1. 4H-silicon carbide, Si-on-C antisite defect next to a substitutional Ga impurity at the Si site, 4H polytype, charge 0, spin 1/2, on the hexagonal site of Si and the quasi-cubic site of C, about Cs symmetry, nucleus: C with 3 Si at 1.86 to 1.87 Å and 1 Ga at 1.96 Å, 3.21 Å from the atom with the most spin, mean of 2 alike: r2SCAN on HSE06 geometries Voronoi spin population of the atom 0.072 electrons
2. polar orthorhombic hafnia (Pca2₁), interstitial H next to a substitutional Sc impurity at the Hf site, charge -1, spin 1/2, about C1 symmetry, nucleus: O with 4 Hf at 2.11 to 2.27 Å, 2.7 Å from the atom with the most spin: r2SCAN on HSE06 geometries (remark: this charge is never the stable one; the electron may be partly the host's own) Voronoi spin population of the atom 0.072 electrons